We ran BEEF-vdW + harmonic transition-state theory on rescaled rev-vdW-DF2 geometries and vibrations on N penetration into Mo(100) (1.3 N atoms/nm², from the lowest-energy site within 2.15 Å below the surface to the lowest-energy site at a depth of 2.15–4.3 Å) (remark: the same calculation in rev-vdW-DF2 missed its lab check; run without spin, though it may be magnetic) and found that its log₁₀[k(200 °C)/s⁻¹] is -2.1, its log₁₀[k(300 °C)/s⁻¹] is 0.6 and its log₁₀[k(400 °C)/s⁻¹] is 2.4.

We ran RPBE + harmonic transition-state theory on rescaled rev-vdW-DF2 geometries and vibrations on sulfur outdiffusion at the copper (100) surface (areal density 1.7 S nm⁻², outward hop from the lowest-energy site between 2.15 and 4.3 Å deep to the lowest-energy on-surface site) (remark: not checked against measurements; the saddle leads to a state with a displaced host atom) and found that its log₁₀[k(200 °C)/s⁻¹] is 12.1, its log₁₀[k(300 °C)/s⁻¹] is 12.2 and its log₁₀[k(400 °C)/s⁻¹] is 12.3.

We ran transition-state theory on r2SCAN+rVV10 on the reaction Ga-O + NH3 → Ga-NH2 + H-O of one molecule with one Ga-O bond in amorphous InGaZnO4 network (at one 2 Å bond of the attacked GaO5 unit, selected for low transition-state energy, the leaving O bound to 2 Ga and 2 In at 93°, 100° and 121° from the bond) (remark: not checked against measurements; a learned potential made the glass; other bonds change too; may be several orders of magnitude too high; the search is unsure in glasses with a metal; includes the molecule's move from another atom, where it may react more easily; rough, as the saddle's unstable mode wasn't resolved; the attacked bond doesn't fully break; no tunnelling or back reaction) and found that its log₁₀ k (k in s⁻¹, from the reactant complex, 25 °C) is -5.3.

When B migration toward the Al/Rh-terminated (110) face of RhAl from just beneath it (boron at 1.3 atoms/nm², resurfacing from the most favorable site at most 2.15 Å deep to the most favorable surface site) is calculated with rev-vdW-DF2 + harmonic transition-state theory (remark: not checked against measurements; run without spin, though it may be magnetic), the log₁₀[k(200 °C)/s⁻¹] is 10.7, the log₁₀[k(300 °C)/s⁻¹] is 11.1 and the log₁₀[k(400 °C)/s⁻¹] is 11.4.

When O diffusing outward at the Mo/Si-terminated (110) surface of MoSi2 in its tetragonal form (oxygen at 1.9 atoms/nm², resurfacing from the most favorable site at most 2.15 Å deep to the most favorable surface site) is calculated with rev-vdW-DF2 + harmonic transition-state theory (remark: not checked against measurements; a host atom moved far off its site; almost no barrier, so only a formal rate), the log₁₀[k(200 °C)/s⁻¹] is 12.9, the log₁₀[k(300 °C)/s⁻¹] is 12.9 and the log₁₀[k(400 °C)/s⁻¹] is 12.9.

When the reaction Si-O + CH3OH → Si-OCH3 + H-O of one molecule with one Si-O bond in SiOCN (amorphous, 11 at% H, model formula Si40O40N18C10H14) (single 1.63 Å bond picked for low TS energy, attacked Si 4-fold coordinated by O, leaving O 2-fold coordinated by Si, bond angle at that O 156°) is calculated with transition-state theory on r2SCAN+rVV10 (remark: not checked against measurements; the glass is a bond-switching model; may be several orders of magnitude too high; no tunnelling or back reaction), the log₁₀ k (k in s⁻¹, from the reactant complex, 25 °C) is -3.4 and the log10 of the reaction rate per bond in s⁻¹ at 25 °C, in equilibrium with the gas at 1 bar is -3.4.

We ran r2SCAN+rVV10 + harmonic transition-state theory on rescaled rev-vdW-DF2 geometries and vibrations on inward migration of P at Si-terminated C49-TiSi2(021) (axes a < c < b, 1.2 P atoms/nm², from its most stable site on the surface to that up to 2.37 Å deep) (remark: not checked against measurements; the real surface would probably be partly covered by its own adatoms; the saddle leads to a state with a displaced host atom) and found that its log₁₀[k(200 °C)/s⁻¹] is -30.5, its log₁₀[k(300 °C)/s⁻¹] is -23.1 and its log₁₀[k(400 °C)/s⁻¹] is -17.9.

We ran RPBE + harmonic transition-state theory on rescaled rev-vdW-DF2 geometries and vibrations on O ingress at the Si-terminated (021) face of ZrSi2 (axes c < a < b, 4.9×10¹⁴ O atoms/cm² adlayer (3 per cell), weakest-bound atom, others on the surface, most stable surface site → most stable site ≤ 2.58 Å deep) (remark: not checked against measurements) and found that its log₁₀[k(200 °C)/s⁻¹] is -7.4, its log₁₀[k(300 °C)/s⁻¹] is -3.8 and its log₁₀[k(400 °C)/s⁻¹] is -1.3.

We ran transition-state theory on r2SCAN+rVV10 on the reaction Sr-O + H2 → Sr-H + H-O of one molecule with one Sr-O bond in amorphous SrTiO3 network (for cleavage of one typical Sr–O bond of length 2.59 Å, Sr center bound to 7 O, departing O bound to 1 Ti and 3 Sr, angles at O of 89°, 97° and 110° to the bond) (remark: not checked against measurements; a learned potential made the glass; other bonds change too; the search is unsure in glasses with a metal; reducing the cations instead may be far more favourable; the attacked bond doesn't fully break; no tunnelling or back reaction) and found that its log₁₀ k (k in s⁻¹, from the reactant complex, 400 °C) is 6.8, its log10 of the reaction rate per bond in s⁻¹ at 400 °C, in equilibrium with the gas at 1 bar is -3.7, its log₁₀ k (k in s⁻¹, from the reactant complex, 900 °C) is 9.2 and its log10 of the reaction rate per bond in s⁻¹ at 900 °C, in equilibrium with the gas at 1 bar is 0.7.

We ran transition-state theory on r2SCAN+rVV10 on the reaction Si-C + CH3OH → Si-OCH3 + H-C of one molecule with one Si-C bond in SiBCN (amorphous, 8 at% H, model formula Si28B24N54C8H10) (scission of a representative 1.9 Å bond, with 3 N and 1 C around the attacked silicon and 2 B and 2 Si around the leaving carbon, whose other bonds lie 99°, 107° and 119° from it) (remark: not checked against measurements; the glass is a bond-switching model; other bonds change too; this glass's gap and easiest reactions may be those of defects; may be several orders of magnitude too high; the highest of 2 saddles; includes the molecule's move from another atom, where it may react more easily; no tunnelling or back reaction) and found that its log₁₀ k (k in s⁻¹, from the reactant complex, 25 °C) is -108.9.

When F migration toward the Si/Ti-terminated (0001) face of Ti5Si3 from just beneath it (2.1 F atoms/nm², from the lowest-energy site at a depth of 2.15–4.3 Å to the lowest-energy site within 2.15 Å below the surface) is calculated with BEEF-vdW + harmonic transition-state theory on rescaled rev-vdW-DF2 geometries and vibrations (remark: not checked against measurements), the log₁₀[k(200 °C)/s⁻¹] is -8.2, the log₁₀[k(300 °C)/s⁻¹] is -4.6 and the log₁₀[k(400 °C)/s⁻¹] is -2.1.

We ran r2SCAN+rVV10 + harmonic transition-state theory on rescaled rev-vdW-DF2 geometries and vibrations on O migration toward the Co/Si-terminated (110) face of CoSi2 from just beneath it (9.9 O/nm² adlayer (8/cell), weakest-bound atom, 2.15–4.3 Å deep → subsurface ≤ 2.15 Å deep, most stable site of each range, rest on the surface) (remark: not checked against measurements) and found that its log₁₀[k(200 °C)/s⁻¹] is 6.1, its log₁₀[k(300 °C)/s⁻¹] is 7.3 and its log₁₀[k(400 °C)/s⁻¹] is 8.2.

We ran BEEF-vdW + harmonic transition-state theory on rescaled rev-vdW-DF2 geometries and vibrations on outward diffusion of N at the Sc-terminated ScSi(010) surface (axes c < a < b, 1.7 N atoms/nm², from its most stable site 2.15 to 4.3 Å deep to that up to 2.15 Å deep) (remark: not checked against measurements; run without spin, though it may be magnetic) and found that its log₁₀[k(200 °C)/s⁻¹] is 2.3, its log₁₀[k(300 °C)/s⁻¹] is 4.1 and its log₁₀[k(400 °C)/s⁻¹] is 5.4.

When N ingress at the Al-terminated (110) face of Al3Ta (most weakly bound atom of a 4.3 atoms/nm² N adlayer (3 per cell), the rest remaining adsorbed, from its most stable subsurface site within 2.15 Å of the surface to its most stable site at a depth of 2.15–5 Å) is calculated with RPBE + harmonic transition-state theory on rescaled rev-vdW-DF2 geometries and vibrations (remark: not checked against measurements), the log₁₀[k(200 °C)/s⁻¹] is -3.2, the log₁₀[k(300 °C)/s⁻¹] is -0.4 and the log₁₀[k(400 °C)/s⁻¹] is 1.6.

When sulfur outdiffusion at the palladium (111) surface (1.7 S atoms/nm², from the lowest-energy site at a depth of 2.15–4.3 Å to the lowest-energy site within 2.15 Å below the surface) is calculated with rev-vdW-DF2 + harmonic transition-state theory (remark: not checked against measurements; the saddle leads to a state with a displaced host atom), the log₁₀[k(200 °C)/s⁻¹] is 6.4, the log₁₀[k(300 °C)/s⁻¹] is 7.6 and the log₁₀[k(400 °C)/s⁻¹] is 8.4.

We ran transition-state theory on r2SCAN+rVV10 on the reaction Si-O + H2O → Si-OH + H-O of one molecule with one Si-O bond in amorphous TiSi2O6 network (Si–O scission at a site chosen as representative, 1.61 Å bond, target Si bound to 4 O, leaving-group O shared by 1 Si and 1 Ti with a bridging angle of 139°) (remark: not checked against measurements; a learned potential made the glass; other bonds change too; the search is unsure in glasses with a metal; the attacked bond doesn't fully break; a higher saddle may lie on the way; no tunnelling or back reaction) and found that its log₁₀ k (k in s⁻¹, from the reactant complex, 400 °C) is 0.3 and its log₁₀ k (k in s⁻¹, from the reactant complex, 900 °C) is 4.6.

When oxygen ingress at the Al/Ru-terminated (110) face of RuAl (oxygen coverage 1.3 nm⁻², from the most favorable site on the surface to the most favorable one at most 2.15 Å beneath it) is calculated with rev-vdW-DF2 + harmonic transition-state theory (remark: not checked against measurements), the log₁₀[k(200 °C)/s⁻¹] is -8.8, the log₁₀[k(300 °C)/s⁻¹] is -5.0 and the log₁₀[k(400 °C)/s⁻¹] is -2.3.

We ran BEEF-vdW + harmonic transition-state theory on rescaled rev-vdW-DF2 geometries and vibrations on S penetration into Ti(0001) (1.9 S atoms/nm², from the lowest-energy site within 2.15 Å below the surface to the lowest-energy site at a depth of 2.15–4.3 Å) (remark: not checked against measurements; magnetic, but relaxed without spin) and found that its log₁₀[k(200 °C)/s⁻¹] is -1.6, its log₁₀[k(300 °C)/s⁻¹] is 0.9 and its log₁₀[k(400 °C)/s⁻¹] is 2.7.

We ran rev-vdW-DF2 + harmonic transition-state theory on outward diffusion of H at the ferromagnetic Co(0001) surface (the most weakly bound atom of an adsorbed layer of 10.5 H atoms/nm² (5 per cell), with the others left on the surface, from its most stable site 2.15 to 4.3 Å deep to that up to 2.15 Å deep, no tunneling) (remark: not checked against measurements) and found that its log₁₀[k(200 °C)/s⁻¹] is 6.1, its log₁₀[k(300 °C)/s⁻¹] is 7.3 and its log₁₀[k(400 °C)/s⁻¹] is 8.2.

When N in-diffusion at MnP-type RhSi(011) terminated by Si (in the b < a < c setting, the least strongly adsorbed atom of 5.1 N atoms/nm² (4 atoms/cell), the others still on the surface, from the most stable adsorbed site to the most stable site in the top 2.15 Å) is calculated with rev-vdW-DF2 + harmonic transition-state theory (remark: not checked against measurements; metastable, as a structure with another adatom moved lies lower; the saddle leads to a state with another adatom moved), the log₁₀[k(200 °C)/s⁻¹] is -4.3, the log₁₀[k(300 °C)/s⁻¹] is -1.3 and the log₁₀[k(400 °C)/s⁻¹] is 0.8.

When fluorine ingress at the Al/Co-terminated (110) face of CoAl (the most weakly bound atom of an adsorbed layer of 10.3 F atoms/nm² (7 per cell), with the others left on the surface, from its most stable site on the surface to that 2.15 to 4.3 Å deep) is calculated with BEEF-vdW + harmonic transition-state theory on rescaled rev-vdW-DF2 geometries and vibrations (remark: not checked against measurements; magnetic, but relaxed without spin; metastable, as a structure with another adatom moved lies lower; the saddle leads to a state with another adatom moved), the log₁₀[k(200 °C)/s⁻¹] is -30.8, the log₁₀[k(300 °C)/s⁻¹] is -23.2 and the log₁₀[k(400 °C)/s⁻¹] is -17.9.

We ran RPBE + harmonic transition-state theory on rescaled rev-vdW-DF2 geometries and vibrations on outward diffusion of F at the Si-terminated Mo3Si(110) surface (the most weakly bound atom of an adsorbed layer of 10.3 F atoms/nm² (7 per cell), with the others left on the surface, from its most stable site 2.15 to 4.3 Å deep to that up to 2.15 Å deep) (remark: not checked against measurements) and found that its log₁₀[k(200 °C)/s⁻¹] is 10.4, its log₁₀[k(300 °C)/s⁻¹] is 10.8 and its log₁₀[k(400 °C)/s⁻¹] is 11.2.

We ran transition-state theory on r2SCAN+rVV10 on the reaction Si-O + H2 → Si-H + H-O of one molecule with one Si-O bond in amorphous La2Si2O7 (at one 1.63 Å bond picked for a low transition state, with the attacked Si bonded to 4 O, and the leaving O to 1 Si and 2 La at angles of 99° and 124° to the bond) (remark: not checked against measurements; a learned potential made the glass; other bonds change too; the search is unsure in glasses with a metal; the highest of 2 saddles; includes the molecule's move from another atom, where it may react more easily; rough, as the saddle's unstable mode wasn't resolved; a higher saddle may lie on the way; no tunnelling or back reaction) and found that its log₁₀ k (k in s⁻¹, from the reactant complex, 400 °C) is 6.5 and its log₁₀ k (k in s⁻¹, from the reactant complex, 900 °C) is 8.9.

We ran rev-vdW-DF2 + harmonic transition-state theory on inward diffusion of S on N-terminated ε-TaN (10-11) (θ = 1.2 S atoms nm⁻², penetration from the preferred surface site to the preferred site 2.15–4.3 Å deep) (remark: not checked against measurements; rough, as the saddle is mainly a motion of other atoms; the saddle leads to a state with a displaced host atom) and found that its log₁₀[k(200 °C)/s⁻¹] is -94.0, its log₁₀[k(300 °C)/s⁻¹] is -75.5 and its log₁₀[k(400 °C)/s⁻¹] is -62.5.